{"formula": "(12-31)-oriented Se4V3 surface", "sg": "P6_3/m", "xc": "r²SCAN", "surface energy [J/m2]": 0.63}